Computed values

Q: What does r2SCAN on HSE06 geometries give for Zn_In–Zn_In in bixbyite indium(III) oxide (Ia-3) (charge -1, spin 1/2, on the In site with 6 O at a mean 2.18 Å and the In site with 6 O at a mean 2.19 Å, about C1 symmetry, nucleus: In with 6 O at 2.15 to 2.26 Å, 4.06 Å from the atom with the most spin) (remark: this charge is never the stable one; the isotropic part lacks core polarization)?
A: The indium-115 isotropic HFC constant is -52.6 MHz and the b(¹¹⁵In) (A∥ = a + 2b) is 0.61 MHz.